Computed values

With HSE06 hybrid DFT, we obtain for V_As near the In₀.₅Al₀.₅As/In₀.₅Ga₀.₅As(001) interface, with the In₀.₅Al₀.₅As pseudomorphic (6.6 Å from interface 1 on the In₀.₅Ga₀.₅As side, at a site with 2 Ga and 2 In nearest neighbours) (remark: one site in one model; one charge is only metastable; not converged with the cell's size; this method missed its lab check; includes rebonding) a vertical level above valence band of In0.5Ga0.5As (charge 0 to -1) of 1.08 eV, a relaxation energy after the vertical transition (charge 0 to -1) of 0.40 eV, a vertical level above valence band of In0.5Ga0.5As (charge -1 to 0) of 0.39 eV, a relaxation energy after the vertical transition (charge -1 to 0) of 0.30 eV and a mass-weighted displacement ΔQ between the charge states (0/-1) of 7.7 amu^½ Å.
With HSE06 hybrid DFT, we obtain for V_In near the In₀.₅Ga₀.₅As/InP(001) interface, with the In₀.₅Ga₀.₅As pseudomorphic (0.8 Å from interface 1 on the InP side, at a site with 2 As and 2 P nearest neighbours) (remark: one site in one model; a metastable level; the defect moves or rebonds away from this site; this method missed its lab check) a vertical level above valence band of In0.5Ga0.5As (charge +3 to +2) of 0.70 eV, a relaxation energy after the vertical transition (charge +3 to +2) of 0.49 eV and a mass-weighted displacement ΔQ between the charge states (+3/+2) of 10.2 amu^½ Å.